{"formula": "LiTl2ScBr6", "sg": "P21/c", "xc": "r²SCAN+rVV10", "formation energy [eV per atom]": -1.52}
{"formula": "TlIn₂F₇", "sg": "Cmmm", "xc": "r2SCAN meta-GGA", "electron effective mass [electron masses]": 1.70}
{"formula": "C30H28N6NiO4S2", "sg": "P-1", "xc": "r²SCAN+rVV10", "distance to the next valence band [eV]": 0.21}
{"formula": "K2HfBr4Cl2", "sg": "C2/m", "xc": "r²SCAN+rVV10", "electron mass (along b) [m_e]": 0.98, "electron mass (along c) [m_e]": 1.5}